Simulation summary

tetragonal intermetallic Y5Zn in P4/mmm, tetragonal, (101) surface plane, 10.2 Å film by WC => workfunction 2.29 eV
tetragonal ordered Hf0.5Zr0.5O2 in I41/amd, tetragonal, (110) surface plane, 5.3 Å film by hybrid DFT (HSE06) => calculated minimum direct energy gap 3.583 eV
monoclinic Ga5AlSb6 (gallium aluminum antimonide) in Pm, monoclinic, neutral Al on the Ga site (site 4 of 5), 24-atom cell, from the pure elements by r²SCAN+SOC (remark: doubtful: it includes the strain energy of another functional's geometry) => formation enthalpy -0.06 eV
Na3GaI4 in I4/mmm, Sn substituting for Ga, 1 in 4 by DFT-PBEsol (remark: doubtful) => net spin magnetisation per cell 0.333 Bohr magnetons, maximum site-projected spin moment 0.134 Bohr magnetons